DFT results

NiCu₂Zn (P4/mmm) by SevenNet-l3i5 (machine-learned potential) (remark: without LO-TO splitting) → top zone-centre optical mode 268 cm⁻¹